First-principles data

Task: estimate the rev-vdW-DF2 result for the reaction Ni(iPr-amd)* → Ni* + iPr-amd* on Ni-terminated δ-Ni2Si(100) (axes b < a < c) (iPr-amd: N,N'-diisopropylacetamidinate) (remark: this method missed its lab check).
Answer: activation energy from the adsorbed reactant 0.52 eV

Q: What does optB88-vdW//rev-vdW-DF2 give for the bond scission of adsorbed CCHCHCCHC(C)O that gives CCHCHCCHCC* and O* on rhodium (211) (remark: the same calculation in rev-vdW-DF2 missed its lab check)?
A: The activation energy from the adsorbed reactant is 0.87 eV.

Q: What does r²SCAN+rVV10//rev-vdW-DF2 give for the reaction Nb(CH3NCH2)(N(CH3)2)* → Nb(N(CH3)2)* + CH3NCH2* on Si-terminated NbSi2(10-12) (remark: the same calculation in rev-vdW-DF2 missed its lab check; the saddle has no imaginary mode on a rigid slab)?
A: The activation energy from the adsorbed reactant is 1.35 eV.

Task: estimate the r²SCAN+rVV10//rev-vdW-DF2 result for the reaction (MeCp)* → cyclo[C(CH2)CHCHCHCH]* + H* on Ir(111) (remark: the same calculation in rev-vdW-DF2 missed its lab check).
Answer: activation energy from the adsorbed reactant 0.43 eV

Task: estimate the optB88-vdW//rev-vdW-DF2 result for the bond scission of adsorbed HCOOH that gives CHOH* and O* on ruthenium (10-15) (remark: the same calculation in rev-vdW-DF2 missed its lab check).
Answer: activation energy from the adsorbed reactant 0.74 eV and energy of the activated complex relative to the reactant in the gas phase -0.55 eV

Q: What does RPBE//rev-vdW-DF2 give for the reaction Ti(CH3)2Cp2* → Ti(CH2)(CH3)Cp2* + H* on Si-terminated C54-TiSi2(111) (remark: the reactant is unbound in this method, so this means little)?
A: The activation energy from the adsorbed reactant is 0.82 eV.

Task: estimate the rev-vdW-DF2 result for the reaction B2* → 2 B* on Al-terminated γ-TiAl(110) (remark: this method missed its lab check; the saddle has no imaginary mode on a rigid slab; the barrier may be too low, as DFT didn't follow the whole path).
Answer: activation energy from the adsorbed reactant 1.54 eV

Task: estimate the RPBE//rev-vdW-DF2 result for the loss of one Cl atom from adsorbed SiCl2F2 to the Co/Si-terminated CoSi(100) surface, leaving SiClF2* and Cl* (remark: an adsorbed state has a lower form, perhaps behind a barrier; DFT didn't follow the whole path; the reactant is unbound in this method, so this means little).
Answer: activation energy from the adsorbed reactant 0.54 eV

Task: estimate the r²SCAN+rVV10//rev-vdW-DF2 result for the reaction (CH3)3CN* → CH3C(CH2)(CH3)N* + H* on W(110) (remark: the same calculation in rev-vdW-DF2 missed its lab check).
Answer: activation energy from the adsorbed reactant 0.87 eV

Q: What does RPBE//rev-vdW-DF2 give for the reaction HN(CH3)2* → N(CH3)2* + H* on Al-terminated θ-CuAl2(001)?
A: The activation energy from the adsorbed reactant is 1.00 eV and the energy of the activated complex relative to the reactant in the gas phase is 0.44 eV.

Q: What does optB88-vdW//rev-vdW-DF2 give for the dissociation of Mo(NH3)(CO)* into Mo(NH3)* and CO* on Mo/N-terminated β-Mo2N(001) (remark: the same calculation in rev-vdW-DF2 missed its lab check)?
A: The activation energy from the adsorbed reactant is 0.48 eV.

Task: estimate the r²SCAN+rVV10//rev-vdW-DF2 result for the reaction Pt(CH3)2(CO)2* → Pt(CH2)(CH3)(CO)2* + H* on Si-terminated PtSi(011) (axes b < a < c) (remark: the same calculation in rev-vdW-DF2 missed its lab check; the barrier may be too low, as DFT didn't follow the whole path; it probably has a faster way to split).
Answer: activation energy from the adsorbed reactant 0.60 eV and energy of the activated complex relative to the reactant in the gas phase -1.03 eV

Q: What does rev-vdW-DF2 give for the bond scission of adsorbed CH2NH that gives CHNH* and H* on molybdenum (321) (remark: this method missed its lab check)?
A: The activation energy from the adsorbed reactant is 0.45 eV and the energy of the activated complex relative to the reactant in the gas phase is -2.23 eV.

Q: What does optB88-vdW//rev-vdW-DF2 give for the bond scission of adsorbed BH2Cl that gives BHCl* and H* on cobalt (0001) (remark: the same calculation in rev-vdW-DF2 missed its lab check)?
A: The activation energy from the adsorbed reactant is 0.30 eV and the energy of the activated complex relative to the reactant in the gas phase is -1.56 eV.

Task: estimate the r²SCAN+rVV10//rev-vdW-DF2 result for the reaction AlH(CH3)2Cl* → AlH(CH3)Cl* + CH3* on Al/Sc-terminated Al3Sc(111) (remark: the same calculation in rev-vdW-DF2 missed its lab check).
Answer: activation energy from the adsorbed reactant 0.93 eV

Q: What does r²SCAN+rVV10//rev-vdW-DF2 give for the reaction Ti(N(CH3)2)(Cp)* → Ti(Cp)* + N(CH3)2* on Al-terminated Al3Ti(110) (remark: the same calculation in rev-vdW-DF2 missed its lab check; the program warned about an electronic state)?
A: The activation energy from the adsorbed reactant is 0.81 eV.